Relaxed structures from a DFT study of Cu on Ta's site in Ta2O5 (C2/c)

They can include metastable forms and reference structures, such as a clean host or a free molecule. Learned potentials proposed many of the starting structures, and made any amorphous part.

A periodic cell (CuO50Ta19, charge +2, atomic moments summing to 3.6 μB), relaxed in r2SCAN with forces of up to 0.57 eV/Å left:
70
Lattice="6.4114 -7.3006 0.0282 -7.7548 -2.4335 5.341 -5.068 -7.3006 -5.3974" pbc="T T T"
O 1.62 -13.821 -4.636
Ta -1.061 -13.241 -4.152
Ta -3.708 -10.797 -3.972
O -5.672 -7.143 -3.952
Cu -3.198 -6.084 -3.687
O -1.778 -10.043 -3.385
O -1.82 -14.898 -3.342
O 2.223 -11.958 -2.89
O -4.303 -9.341 -2.874
O -0.794 -12.403 -2.551
O -7.172 -9.962 -2.563
O -0.718 -7.579 -2.526
O -3.284 -11.721 -2.098
O 3.177 -9.393 -2.028
O -3.219 -6.942 -1.929
Ta -7.853 -8.481 -1.499
Ta -4.153 -13.191 -1.364
Ta -1.342 -10.828 -1.431
O 0.427 -10.221 -1.372
Ta -1.347 -6.061 -1.393
Ta 2.137 -6.088 -1.356
O -6.016 -12.784 -1.268
Ta 2.21 -11.012 -1.343
O -6.092 -7.775 -1.323
O 0.397 -5.309 -1.317
Ta -4.296 -8.457 -1.228
O -2.614 -14.311 -0.662
O -8.851 -11.823 -0.722
O -2.427 -9.355 -0.708
O 3.941 -6.924 -0.687
O -2.406 -4.502 -0.681
O -4.927 -10.037 -0.213
O -4.912 -5.144 -0.194
O 1.465 -7.525 -0.142
O 1.447 -2.566 -0.143
O -7.84 -14.356 0.131
O -1.473 -11.903 0.059
O -7.942 -9.448 0.117
O -1.425 -2.126 0.127
O -1.4 -7.009 0.189
O -3.981 -12.602 0.633
O -10.22 -9.947 0.602
O -3.926 -7.652 0.66
O 2.371 -5.14 0.695
O -3.932 -2.753 0.668
Ta -8.472 -6.082 1.229
Ta -2.145 -3.627 1.241
O -6.69 -11.711 1.293
Ta -8.434 -10.999 1.256
O -0.322 -9.265 1.302
Ta -2.083 -8.525 1.263
O -6.702 -6.788 1.279
Ta -4.913 -10.991 1.378
Ta 1.431 -8.529 1.398
Ta -4.935 -6.085 1.382
O -0.345 -4.312 1.364
O -3.13 -10.074 1.957
O -3.093 -5.195 2.014
O -9.348 -7.6 2.06
O -5.667 -9.481 2.437
O -5.624 -4.575 2.456
O 0.758 -7.064 2.619
O -2.105 -7.581 2.841
O -8.469 -5.074 2.764
O -4.604 -6.95 3.341
O -4.614 -2.071 3.323
Ta -2.775 -10.913 3.918
Ta -2.755 -6.068 3.941
O -0.981 -10.204 3.972
Ta -5.612 -3.603 3.995

A periodic cell (CuO50Ta19, charge +4, atomic moments summing to 1.7 μB), relaxed in r2SCAN with forces of up to 0.33 eV/Å left:
70
Lattice="6.4114 -7.3006 0.0282 -7.7548 -2.4335 5.341 -5.068 -7.3006 -5.3974" pbc="T T T"
Ta -0.628 -13.417 -4.141
O -5.266 -6.63 -4.073
Ta -3.558 -10.932 -4.026
Cu -3.551 -5.977 -3.874
O -1.782 -14.934 -3.353
O -1.763 -10.094 -3.404
O -4.248 -9.397 -2.918
O -0.783 -12.429 -2.558
O -1.049 -7.515 -2.598
O -7.176 -10.017 -2.539
O -3.275 -11.768 -2.04
O 3.125 -9.403 -2.039
O -3.598 -6.602 -1.986
O -4.737 -5.588 -1.666
Ta -1.386 -10.942 -1.475
Ta -7.849 -8.493 -1.504
Ta -1.385 -5.988 -1.452
O 0.438 -10.316 -1.388
O -6.053 -12.649 -1.3
O -6.105 -7.815 -1.344
O 0.366 -5.347 -1.328
Ta -4.248 -13.203 -1.238
Ta -4.368 -8.672 -1.242
Ta 2.12 -6.161 -1.151
Ta 2.237 -10.691 -0.973
O -8.846 -11.83 -0.774
O -2.583 -14.284 -0.669
O -2.479 -9.376 -0.748
O 3.978 -6.963 -0.656
O -2.487 -4.473 -0.682
O -4.933 -5.255 -0.297
O -4.833 -15.023 -0.166
O -5.069 -10.102 -0.247
O 1.434 -7.642 -0.154
O 1.468 -2.665 -0.204
O -7.847 -14.31 0.099
O -1.474 -11.91 0.109
O -8.002 -9.443 0.122
O -1.501 -7.003 0.076
O -1.487 -2.179 0.125
O -10.383 -10.222 0.534
O -3.993 -7.682 0.599
O -3.988 -12.497 0.671
O 2.474 -5.201 0.669
O -4.005 -2.768 0.728
Ta -8.514 -10.983 1.192
Ta -2.107 -8.533 1.212
Ta -8.543 -6.08 1.206
O -0.335 -9.219 1.321
O -6.768 -6.838 1.295
Ta -2.018 -3.708 1.303
O -6.744 -11.671 1.373
Ta -4.994 -10.927 1.445
O -0.271 -4.379 1.372
Ta 1.364 -8.383 1.573
Ta -4.981 -6.289 1.581
O -3.131 -10.079 1.977
O -9.726 -7.533 2
O -3.125 -5.225 1.95
O -5.627 -4.604 2.336
O -5.64 -9.438 2.52
O 0.693 -6.951 2.586
O -2.136 -7.555 2.776
O -8.528 -5.152 2.797
O -4.648 -6.977 3.336
O -4.646 -2.086 3.308
Ta -2.706 -10.917 3.93
Ta -2.733 -6.059 3.926
O -0.97 -10.215 3.969
Ta -5.624 -3.67 3.952

A periodic cell (CuO50Ta19, charge +4, net moment 2 μB), relaxed in HSE06 with forces of up to 0.18 eV/Å left:
70
Lattice="6.4114 -7.3006 0.0282 -7.7548 -2.4335 5.341 -5.068 -7.3006 -5.3974" pbc="T T T"
O 1.095 -13.669 -4.299
Ta -1.01 -13.371 -4.069
Ta -3.588 -10.777 -3.919
Cu -3.195 -6.319 -3.658
O -1.805 -14.931 -3.288
O -1.748 -10.084 -3.336
O -4.277 -9.348 -2.864
O -0.789 -7.551 -2.554
O -0.775 -12.448 -2.525
O -7.195 -9.987 -2.524
O -3.266 -11.76 -2.019
O 3.146 -9.482 -1.989
O -3.26 -6.936 -1.876
Ta -1.359 -10.904 -1.364
O 0.444 -10.302 -1.357
Ta -7.861 -8.522 -1.415
Ta -1.401 -6.075 -1.369
O -6.087 -7.824 -1.342
Ta 2.139 -6.055 -1.283
O 0.37 -5.38 -1.29
Ta -4.178 -13.189 -1.238
O -6.063 -12.807 -1.244
Ta -4.298 -8.473 -1.214
Ta 2.214 -10.776 -0.87
O -8.844 -11.826 -0.752
O -2.429 -9.4 -0.668
O -2.591 -14.298 -0.634
O 3.98 -6.924 -0.637
O -2.434 -4.477 -0.59
O -4.912 -5.18 -0.241
O -6.277 -15.41 -0.051
O -4.934 -10.036 -0.15
O 1.486 -2.645 -0.141
O 1.495 -7.501 -0.044
O -5.042 -15.069 0.071
O -1.481 -11.92 0.133
O -8.05 -14.154 0.157
O -8.001 -9.473 0.157
O -1.434 -7.018 0.213
O -1.454 -2.114 0.184
O -10.368 -10.266 0.617
O -3.984 -12.574 0.695
O -3.958 -7.668 0.683
O 2.5 -5.139 0.724
O -3.991 -2.718 0.759
Ta -8.419 -11.025 1.273
O -0.347 -9.24 1.347
Ta -2.117 -8.526 1.261
O -6.769 -6.823 1.267
Ta -8.55 -6.106 1.3
Ta -5.032 -6.136 1.347
Ta -1.943 -3.616 1.288
O -6.686 -11.715 1.351
Ta -4.937 -10.947 1.44
O -0.24 -4.343 1.442
Ta 1.324 -8.389 1.542
O -3.143 -10.09 2.038
O -3.072 -5.166 1.98
O -9.56 -7.518 2.164
O -5.611 -4.607 2.421
O -5.662 -9.499 2.546
O 0.719 -6.991 2.662
O -8.48 -5.095 2.816
O -2.143 -7.595 2.853
O -4.631 -6.94 3.296
O -4.649 -2.072 3.369
Ta -2.781 -5.964 3.736
Ta -2.746 -10.907 3.932
O -0.979 -10.269 4.019
Ta -5.6 -3.665 3.98

A periodic cell (CuO50Ta19, charge +3, net moment 3 μB), relaxed in HSE06 with forces of up to 0.22 eV/Å left:
70
Lattice="6.4114 -7.3006 0.0282 -7.7548 -2.4335 5.341 -5.068 -7.3006 -5.3974" pbc="T T T"
O 1.153 -13.665 -4.326
Ta -0.983 -13.269 -4.125
Ta -3.592 -10.8 -3.933
Cu -3.225 -6.27 -3.647
O -1.792 -14.896 -3.307
O -1.757 -10.069 -3.35
O -4.276 -9.358 -2.859
O -0.799 -7.546 -2.562
O -0.759 -12.427 -2.528
O -7.197 -9.977 -2.525
O -3.263 -11.745 -2.008
O 3.134 -9.491 -1.995
O -3.274 -6.924 -1.876
Ta -1.363 -10.897 -1.374
O 0.444 -10.297 -1.355
Ta -7.857 -8.483 -1.446
Ta -1.415 -6.079 -1.37
O -6.078 -7.82 -1.337
Ta 2.12 -6.069 -1.277
O 0.357 -5.383 -1.287
Ta -4.193 -13.172 -1.23
O -6.05 -12.791 -1.245
Ta -4.288 -8.477 -1.219
Ta 2.209 -10.773 -0.856
O -8.844 -11.777 -0.774
O -2.423 -9.39 -0.673
O -2.564 -14.271 -0.64
O 3.965 -6.944 -0.639
O -2.448 -4.492 -0.596
O -4.927 -10.038 -0.152
O -4.912 -5.177 -0.234
O -6.186 -15.5 -0.116
O 1.478 -7.545 -0.08
O 1.495 -2.656 -0.144
O -4.957 -15.114 0.034
O -8.079 -14.191 0.137
O -1.478 -11.906 0.129
O -8.013 -9.441 0.14
O -1.433 -7.027 0.203
O -1.481 -2.167 0.176
O -10.364 -10.251 0.611
O -3.985 -12.572 0.697
O -3.953 -7.672 0.683
O 2.396 -5.198 0.757
O -3.998 -2.724 0.774
Ta -8.431 -11.001 1.249
O -6.697 -11.694 1.335
Ta -2.111 -8.532 1.281
O -6.736 -6.797 1.293
Ta -8.515 -6.114 1.289
Ta -1.99 -3.683 1.338
Ta -4.931 -10.947 1.439
O -0.334 -9.219 1.376
Ta -4.968 -6.118 1.372
Ta 1.349 -8.358 1.549
O -0.258 -4.343 1.459
O -3.148 -10.09 2.036
O -3.104 -5.187 1.998
O -9.535 -7.524 2.148
O -5.621 -4.596 2.426
O -5.671 -9.501 2.542
O 0.724 -6.969 2.658
O -2.15 -7.574 2.839
O -8.492 -5.095 2.801
O -4.65 -6.955 3.318
O -4.653 -2.053 3.365
Ta -2.807 -6.043 3.913
Ta -2.759 -10.942 3.964
O -0.988 -10.306 4.028
Ta -5.589 -3.654 3.979

A periodic cell (CuO50Ta19, charge +2, net moment 4 μB), relaxed in HSE06 with forces of up to 0.23 eV/Å left:
70
Lattice="6.4114 -7.3006 0.0282 -7.7548 -2.4335 5.341 -5.068 -7.3006 -5.3974" pbc="T T T"
O 1.269 -13.869 -4.42
Ta -1.118 -13.234 -4.182
Ta -3.719 -10.757 -3.941
Cu -3.333 -6.109 -3.597
O -1.784 -10.042 -3.373
O -1.768 -14.915 -3.345
O -4.315 -9.312 -2.874
O 2.196 -11.955 -2.798
O -0.784 -12.417 -2.588
O -7.2 -9.99 -2.555
O -0.735 -7.589 -2.533
O -3.301 -11.727 -2.098
O 3.165 -9.398 -2.01
O -3.218 -6.989 -1.838
Ta -7.847 -8.513 -1.486
Ta -4.148 -13.203 -1.361
Ta -1.351 -10.873 -1.429
Ta -1.391 -6.098 -1.385
Ta 2.112 -6.101 -1.361
O -6.017 -12.854 -1.26
Ta 2.191 -10.994 -1.29
O 0.4 -10.25 -1.328
O -6.081 -7.816 -1.331
O 0.371 -5.373 -1.323
Ta -4.286 -8.469 -1.195
O -2.611 -14.319 -0.674
O -8.856 -11.808 -0.735
O -2.426 -9.396 -0.681
O 3.962 -6.933 -0.659
O -2.411 -4.519 -0.656
O -4.91 -10.065 -0.187
O -4.91 -5.153 -0.155
O 1.499 -7.535 -0.118
O 1.47 -2.583 -0.13
O -1.505 -11.95 0.038
O -5.871 -15.6 0.12
O -7.963 -14.301 0.108
O -7.994 -9.457 0.11
O -1.433 -2.133 0.14
O -1.401 -7.034 0.199
O -4 -12.625 0.636
O -10.312 -10.004 0.661
O -3.943 -7.677 0.695
O 2.338 -5.157 0.728
O -3.931 -2.757 0.685
Ta -8.509 -6.13 1.237
Ta -2.147 -3.641 1.244
O -6.694 -11.688 1.313
Ta -8.429 -11 1.257
O -0.313 -9.246 1.335
Ta -2.079 -8.535 1.269
O -6.725 -6.795 1.278
Ta -4.899 -11.008 1.392
Ta 1.439 -8.528 1.417
Ta -4.956 -6.117 1.387
O -0.346 -4.29 1.38
O -3.137 -10.09 1.975
O -9.403 -7.634 2.045
O -3.107 -5.204 2.02
O -5.663 -9.493 2.454
O -5.64 -4.604 2.463
O 0.797 -7.052 2.614
O -8.517 -5.109 2.749
O -2.133 -7.593 2.838
O -4.632 -6.967 3.344
O -4.633 -2.078 3.33
Ta -2.779 -10.947 3.925
Ta -2.774 -6.061 3.919
O -0.989 -10.283 3.967
Ta -5.603 -3.64 3.981

A periodic cell (CuO50Ta19, charge +1, net moment 1 μB), relaxed in HSE06 with forces of up to 0.24 eV/Å left:
70
Lattice="6.4114 -7.3006 0.0282 -7.7548 -2.4335 5.341 -5.068 -7.3006 -5.3974" pbc="T T T"
O 1.633 -13.807 -4.655
Ta -1.173 -13.233 -4.176
O -5.565 -7.083 -3.973
Ta -3.729 -10.723 -3.945
Cu -3.129 -6.008 -3.855
O -1.797 -14.899 -3.364
O -1.79 -10.037 -3.383
O 2.286 -11.969 -2.895
O -4.315 -9.308 -2.851
O -0.812 -12.409 -2.595
O -7.173 -9.953 -2.595
O -0.759 -7.587 -2.539
O -3.302 -11.722 -2.109
O 3.159 -9.408 -2.04
O -3.211 -6.972 -1.819
Ta -1.344 -10.828 -1.465
Ta -7.821 -8.503 -1.477
Ta -4.134 -13.198 -1.363
Ta 2.222 -11.039 -1.365
O 0.429 -10.278 -1.383
O -6.067 -7.753 -1.355
Ta -1.422 -6.12 -1.383
Ta 2.087 -6.088 -1.361
O 0.356 -5.376 -1.336
O -6.002 -12.856 -1.247
Ta -4.28 -8.405 -1.188
O -2.604 -14.32 -0.66
O -8.837 -11.85 -0.722
O -2.405 -9.373 -0.687
O 3.939 -6.936 -0.664
O -2.409 -4.513 -0.676
O -4.894 -10.027 -0.18
O -4.887 -5.138 -0.161
O 1.427 -2.614 -0.166
O 1.489 -7.52 -0.108
O -1.491 -11.925 0.005
O -7.849 -14.408 0.119
O -7.779 -9.434 0.083
O -1.443 -2.136 0.094
O -1.382 -7.017 0.217
O -10.24 -10.01 0.549
O -3.992 -12.606 0.629
O -3.933 -7.647 0.716
O 2.317 -5.118 0.692
O -3.933 -2.754 0.659
Ta -8.534 -10.908 1.194
Ta -8.468 -6.076 1.219
Ta -2.145 -3.628 1.232
O -6.746 -11.646 1.258
O -0.318 -9.242 1.326
Ta -2.098 -8.531 1.274
O -6.688 -6.734 1.297
Ta -4.974 -11.009 1.364
Ta 1.44 -8.548 1.412
Ta -4.925 -6.033 1.434
O -0.351 -4.277 1.376
O -3.143 -10.069 1.978
O -9.311 -7.608 2.041
O -3.065 -5.199 2.036
O -5.671 -9.497 2.46
O -5.571 -4.562 2.533
O 0.794 -7.058 2.628
O -8.489 -5.063 2.733
O -2.112 -7.594 2.846
O -4.598 -2.061 3.318
O -4.609 -6.971 3.363
Ta -2.8 -10.917 3.893
O -1.001 -10.228 3.983
Ta -2.753 -6.093 3.965
Ta -5.615 -3.561 4.09

A periodic cell (CuO50Ta19, charge -1, net moment 3 μB), relaxed in HSE06 with forces of up to 0.17 eV/Å left:
70
Lattice="6.4114 -7.3006 0.0282 -7.7548 -2.4335 5.341 -5.068 -7.3006 -5.3974" pbc="T T T"
Ta -0.636 -13.45 -4.122
Ta -3.62 -10.967 -3.987
O -5.349 -6.762 -4.042
Cu -3.538 -6.088 -3.811
O -1.769 -14.944 -3.372
O -1.801 -10.072 -3.379
O 2.136 -11.901 -2.823
O -4.292 -9.482 -2.823
O -0.785 -12.42 -2.577
O -7.191 -10.011 -2.59
O -0.779 -7.567 -2.564
O -3.298 -11.823 -2.035
O 3.131 -9.391 -2.001
O -3.278 -6.957 -1.982
Ta -1.413 -10.946 -1.466
Ta -7.838 -8.527 -1.494
Ta -1.465 -6.081 -1.459
O -6.084 -7.812 -1.375
Ta -4.257 -13.328 -1.296
O -6.062 -12.763 -1.322
Ta 2.127 -10.972 -1.294
O 0.343 -10.255 -1.343
Ta -4.288 -8.488 -1.294
O 0.33 -5.395 -1.345
Ta 2.104 -6.057 -1.214
O -2.55 -14.315 -0.672
O -8.861 -11.841 -0.73
O -2.458 -9.396 -0.7
O -2.455 -4.518 -0.685
O 3.969 -6.955 -0.644
O -4.897 -14.987 -0.162
O -4.958 -9.98 -0.138
O 1.464 -7.564 -0.117
O -4.958 -5.122 -0.139
O 1.431 -2.693 -0.134
O -7.86 -14.345 0.09
O -1.485 -11.933 0.081
O -7.845 -9.46 0.078
O -1.465 -7.029 0.113
O -1.46 -2.165 0.112
O -10.329 -10.104 0.591
O -3.978 -12.511 0.661
O -3.965 -7.626 0.672
O 2.434 -5.186 0.672
O -3.95 -2.768 0.666
Ta -8.588 -10.93 1.199
Ta -2.134 -8.527 1.234
Ta -8.563 -6.104 1.229
Ta -2.126 -3.671 1.231
O -6.769 -11.618 1.291
O -0.338 -9.191 1.331
O -6.766 -6.76 1.303
O -0.345 -4.337 1.341
Ta -5.009 -10.951 1.408
Ta 1.45 -8.535 1.438
Ta -4.993 -6.068 1.426
O -3.131 -10.068 1.991
O -9.52 -7.633 1.987
O -3.115 -5.204 1.993
O -5.62 -9.473 2.566
O 0.79 -7.03 2.567
O -5.609 -4.607 2.576
O -2.132 -7.561 2.791
O -8.538 -5.122 2.769
O -4.627 -2.09 3.328
O -4.622 -6.964 3.351
Ta -2.809 -10.935 3.922
Ta -2.811 -6.082 3.938
O -1.028 -10.246 3.995
Ta -5.669 -3.583 4.14

A periodic cell (CuO50Ta19, charge -2, net moment 2 μB), relaxed in HSE06 with forces of up to 0.21 eV/Å left:
70
Lattice="6.4114 -7.3006 0.0282 -7.7548 -2.4335 5.341 -5.068 -7.3006 -5.3974" pbc="T T T"
Ta -0.626 -13.449 -4.133
O -5.349 -6.781 -4.049
Ta -3.63 -11.019 -3.931
Cu -3.551 -6.067 -3.855
O -1.759 -14.949 -3.385
O -1.797 -10.072 -3.379
O 2.131 -11.904 -2.815
O -4.298 -9.488 -2.819
O -0.764 -12.439 -2.579
O -7.182 -9.998 -2.609
O -0.778 -7.561 -2.568
O -3.28 -11.843 -2.034
O 3.126 -9.388 -2.004
O -3.278 -6.952 -2.008
Ta -1.474 -10.994 -1.469
Ta -7.849 -8.506 -1.476
Ta -1.473 -6.062 -1.473
O -6.091 -12.677 -1.374
O 0.312 -10.278 -1.368
O -6.075 -7.82 -1.375
Ta 2.092 -10.958 -1.298
Ta -4.284 -8.476 -1.305
O 0.329 -5.401 -1.346
Ta -4.366 -13.516 -1.167
Ta 2.11 -6.056 -1.218
O -2.421 -14.259 -0.684
O -8.857 -11.839 -0.728
O -2.463 -9.394 -0.699
O 3.969 -6.958 -0.659
O -2.462 -4.52 -0.695
O -4.955 -14.898 -0.154
O -4.954 -9.966 -0.134
O 1.466 -7.571 -0.122
O -4.962 -5.118 -0.132
O 1.45 -2.699 -0.086
O -7.866 -14.34 0.08
O -1.459 -11.899 0.125
O -7.839 -9.464 0.077
O -1.468 -7.028 0.096
O -1.459 -2.164 0.103
O -10.321 -10.099 0.599
O -3.959 -12.497 0.665
O -3.962 -7.618 0.666
O 2.439 -5.205 0.669
O -3.955 -2.768 0.661
Ta -8.593 -10.937 1.207
Ta -2.123 -8.525 1.221
Ta -8.541 -6.108 1.216
Ta -2.137 -3.654 1.228
O -6.766 -11.617 1.288
O -0.338 -9.191 1.329
O -6.752 -6.766 1.322
O -0.357 -4.345 1.319
Ta -5.004 -10.95 1.4
Ta -4.984 -6.065 1.434
Ta 1.45 -8.512 1.455
O -3.128 -10.061 1.989
O -9.508 -7.622 1.978
O -3.125 -5.199 1.99
O -5.619 -9.474 2.562
O 0.796 -7.048 2.566
O -5.611 -4.611 2.592
O -2.13 -7.549 2.775
O -8.535 -5.12 2.767
O -4.626 -6.971 3.345
O -4.613 -2.101 3.342
Ta -2.802 -10.942 3.911
Ta -2.784 -6.062 3.932
O -1.025 -10.252 4
Ta -5.67 -3.606 4.175

A periodic cell (CuO50Ta19, charge -3, net moment 1 μB), relaxed in HSE06 with forces of up to 0.14 eV/Å left:
70
Lattice="6.4114 -7.3006 0.0282 -7.7548 -2.4335 5.341 -5.068 -7.3006 -5.3974" pbc="T T T"
Ta -0.685 -13.466 -4.138
O -5.524 -6.937 -4.052
Ta -3.644 -11.022 -3.92
Cu -3.595 -6.145 -3.893
O -1.813 -14.956 -3.358
O -1.796 -10.073 -3.396
O 2.138 -11.893 -2.817
O -4.304 -9.479 -2.821
O -0.762 -12.446 -2.562
O -7.177 -9.987 -2.606
O -0.773 -7.573 -2.564
O -3.277 -11.827 -2.05
O 3.14 -9.38 -2.011
O -3.273 -6.961 -2.009
Ta -1.459 -10.999 -1.487
Ta -7.85 -8.501 -1.472
Ta -1.486 -6.055 -1.497
O -6.09 -12.682 -1.361
O 0.318 -10.261 -1.387
O -6.077 -7.822 -1.355
Ta 2.1 -10.96 -1.325
Ta -4.274 -8.466 -1.308
O 0.326 -5.407 -1.316
Ta 2.096 -6.054 -1.224
Ta -4.369 -13.54 -1.146
O -2.409 -14.247 -0.674
O -8.843 -11.854 -0.735
O -2.466 -9.385 -0.705
O 3.94 -6.957 -0.672
O -2.464 -4.518 -0.689
O -4.946 -14.91 -0.16
O -4.947 -9.964 -0.135
O 1.46 -7.58 -0.12
O -4.954 -5.108 -0.137
O 1.441 -2.701 -0.087
O -7.866 -14.355 0.081
O -1.432 -11.861 0.121
O -7.834 -9.466 0.079
O -1.464 -7.023 0.1
O -1.466 -2.171 0.086
O -10.287 -10.141 0.58
O -3.943 -12.49 0.668
O -3.962 -7.612 0.664
O 2.39 -5.199 0.652
O -3.953 -2.758 0.69
Ta -8.583 -10.945 1.205
Ta -2.118 -8.512 1.199
Ta -8.52 -6.079 1.225
Ta -2.152 -3.643 1.227
O -6.749 -11.622 1.277
O -0.347 -9.204 1.333
O -6.726 -6.744 1.314
O -0.369 -4.334 1.327
Ta -4.994 -10.944 1.399
Ta -4.966 -6.049 1.43
Ta 1.439 -8.515 1.461
O -3.135 -10.041 1.99
O -3.112 -5.197 1.993
O -9.346 -7.556 2.054
O -5.639 -9.475 2.553
O 0.775 -7.051 2.568
O -5.597 -4.607 2.589
O -2.13 -7.553 2.772
O -8.499 -5.056 2.758
O -4.628 -6.975 3.343
O -4.615 -2.104 3.356
Ta -2.792 -10.919 3.91
Ta -2.776 -6.079 3.937
O -1.014 -10.233 4.016
Ta -5.664 -3.617 4.184

A periodic cell (CuO50Ta19, charge -4), relaxed in HSE06 with forces of up to 0.16 eV/Å left:
70
Lattice="6.4114 -7.3006 0.0282 -7.7548 -2.4335 5.341 -5.068 -7.3006 -5.3974" pbc="T T T"
Ta -0.679 -13.463 -4.143
O -5.55 -6.972 -4.041
Ta -3.64 -11.012 -3.916
Cu -3.653 -6.157 -3.945
O -1.804 -14.956 -3.351
O -1.775 -10.072 -3.41
O 2.1 -11.816 -2.81
O -4.289 -9.458 -2.829
O -0.751 -12.444 -2.555
O -7.17 -9.984 -2.597
O -0.783 -7.574 -2.567
O -3.252 -11.777 -2.079
O 3.146 -9.364 -2
O -3.262 -6.991 -1.841
Ta -1.451 -10.998 -1.485
Ta -7.851 -8.492 -1.474
Ta -1.528 -6.076 -1.501
O -6.099 -12.635 -1.388
O 0.311 -10.236 -1.357
Ta 2.097 -10.951 -1.303
Ta -4.282 -8.488 -1.281
O -6.081 -7.817 -1.337
O 0.316 -5.423 -1.317
Ta -4.381 -13.523 -1.172
Ta 2.077 -6.05 -1.223
O -8.824 -11.863 -0.761
O -2.425 -14.252 -0.675
O -2.458 -9.392 -0.686
O 3.946 -6.952 -0.672
O -2.463 -4.512 -0.682
O -5.014 -14.922 -0.347
O -4.942 -9.987 -0.12
O 1.476 -7.594 -0.135
O -4.953 -5.117 -0.13
O 1.449 -2.705 -0.102
O -7.857 -14.348 0.084
O -1.438 -11.873 0.114
O -7.824 -9.464 0.075
O -1.431 -7.017 0.129
O -1.463 -2.173 0.085
O -10.245 -10.194 0.548
O 2.38 -5.195 0.641
O -3.959 -12.517 0.666
O -3.964 -7.634 0.703
O -3.939 -2.747 0.729
Ta -8.582 -10.948 1.194
Ta -2.11 -8.508 1.194
Ta -8.54 -6.092 1.225
Ta -2.157 -3.64 1.234
O -6.738 -11.633 1.274
O -0.339 -9.21 1.35
O -6.737 -6.751 1.315
O -0.364 -4.319 1.328
Ta -4.992 -10.959 1.424
Ta -4.977 -6.061 1.441
Ta 1.437 -8.495 1.472
O -3.12 -10.048 1.997
O -3.105 -5.205 1.985
O -9.353 -7.561 2.063
O -5.637 -9.475 2.549
O 0.802 -6.991 2.503
O -5.586 -4.613 2.579
O -2.124 -7.562 2.78
O -8.51 -5.063 2.756
O -4.631 -6.975 3.347
O -4.619 -2.091 3.354
Ta -2.79 -10.911 3.911
Ta -2.759 -6.082 3.931
O -1.008 -10.246 4.01
Ta -5.652 -3.617 4.19

A periodic cell (CuO50Ta19), relaxed in HSE06 with forces of up to 0.24 eV/Å left:
70
Lattice="6.4114 -7.3006 0.0282 -7.7548 -2.4335 5.341 -5.068 -7.3006 -5.3974" pbc="T T T"
Ta -0.953 -13.307 -4.119
O -5.588 -6.944 -4.101
Ta -3.662 -10.834 -3.984
Cu -3.216 -5.987 -3.909
O -1.81 -14.901 -3.357
O -1.773 -10.046 -3.373
O 2.27 -11.968 -2.885
O -4.268 -9.401 -2.837
O -7.177 -9.958 -2.599
O -0.818 -12.399 -2.549
O -0.748 -7.588 -2.535
O -3.291 -11.749 -2.088
O 3.151 -9.412 -2.028
O -3.209 -6.987 -1.824
Ta -7.82 -8.507 -1.477
Ta 2.218 -11.039 -1.353
Ta -1.349 -10.835 -1.437
O 0.423 -10.275 -1.361
O -6.072 -7.765 -1.375
Ta -1.428 -6.126 -1.399
Ta -4.148 -13.204 -1.348
O -6.014 -12.824 -1.264
Ta -4.28 -8.433 -1.252
Ta 2.104 -6.062 -1.29
O 0.352 -5.374 -1.33
O -2.608 -14.324 -0.654
O -8.833 -11.825 -0.722
O -2.415 -9.372 -0.68
O 3.928 -6.945 -0.689
O -2.42 -4.52 -0.68
O -4.903 -10.012 -0.162
O -4.903 -5.135 -0.154
O 1.443 -2.619 -0.15
O 1.467 -7.529 -0.101
O -1.501 -11.922 0.041
O -7.893 -14.338 0.119
O -7.769 -9.437 0.083
O -1.449 -2.165 0.085
O -1.397 -7.012 0.21
O -5.986 -16.076 0.535
O -4.005 -12.603 0.638
O -10.223 -9.999 0.561
O -3.945 -7.646 0.713
O 2.4 -5.152 0.686
O -3.934 -2.755 0.669
Ta -8.543 -10.913 1.198
Ta -8.503 -6.093 1.232
Ta -2.13 -3.637 1.23
O -6.746 -11.633 1.275
O -0.33 -9.226 1.324
Ta -2.118 -8.518 1.272
O -6.713 -6.739 1.296
Ta -4.983 -10.974 1.388
Ta 1.438 -8.547 1.419
Ta -4.945 -6.05 1.433
O -0.335 -4.293 1.364
O -3.138 -10.076 1.98
O -9.372 -7.638 2.036
O -3.071 -5.198 2.018
O -5.648 -9.486 2.514
O 0.778 -7.068 2.642
O -5.563 -4.573 2.555
O -8.529 -5.093 2.743
O -2.122 -7.586 2.846
O -4.603 -2.067 3.328
O -4.613 -6.953 3.359
Ta -2.812 -10.907 3.912
O -1.011 -10.26 3.915
Ta -2.768 -6.069 3.955
Ta -5.638 -3.549 4.103
